Computed values

r2SCAN+rVV10 on rescaled rev-vdW-DF2 geometries predicts that Ta in place of one Si atom in the top plane of the Mo/Si-terminated tetragonal MoSi2(110) surface (remark: the same calculation in rev-vdW-DF2 missed its lab check on pure metals) has a substitution energy (Ta taken from solid Ta, Si returned to solid Si) of 0.50 eV and a segregation energy (from the like site 4.5 Å deep, negative if this site is favored) of -1.77 eV. r2SCAN meta-GGA predicts that the F_O–Ti_Hf pair in HfSiO4 in I41/amd (defect charge 0, Cs point symmetry) has a bond length F-Si (at the defect) of 1.645 Å and a net spin moment of 1 μB.